Q: What does r2SCAN give for Cr2MnSe4(010) (C2/m, No. 12)?
A: The surface energy σ is 0.80 J/m^2.

Q: What does r2SCAN give for Ga4SrO7(111) (C2/c, No. 15)?
A: The surface energy σ is 1.10 J/m^2.

Task: estimate the r2SCAN+U result for MnCaGe2O6(110) (C2/c, No. 15).
Answer: surface energy σ 0.76 J/m^2

Q: What does r2SCAN give for Ca2O2Cl2(001) (C2/m, No. 12)?
A: The surface energy σ is 0.02 J/m^2.

Task: estimate the r2SCAN result for the (11-20) surface of ThSi2 (P6/mmm).
Answer: surface energy σ 0.96 J/m^2

Task: estimate the r2SCAN result for orthorhombic stannous tungstate(010) (remark: may be polar).
Answer: surface energy σ 1.81 J/m^2

Q: What does r2SCAN give for the (013) surface of Ti6ON2 (Pnnm)?
A: The surface energy σ is 2.65 J/m^2.

Q: What does r2SCAN give for the (111) surface plane of AlTaO4 (aluminium tantalate) (Pbcn, No. 60)?
A: The surface energy σ is 1.48 J/m^2.

Task: estimate the r2SCAN result for ZnPd9Sb2(111) (P4/mmm, No. 123).
Answer: surface energy σ 1.38 J/m^2

Task: estimate the r2SCAN result for the (011) surface of Dy2ZrS5 (Pnma).
Answer: surface energy σ 0.69 J/m^2

Task: estimate the r2SCAN result for Ni4YGe2(310) (P42/mnm, No. 136) (nonmagnetic calculation).
Answer: surface energy σ 1.69 J/m^2

Q: What does r2SCAN give for the (211) surface of Zr3SnO8 (P-43m)?
A: The surface energy σ is 1.39 J/m^2.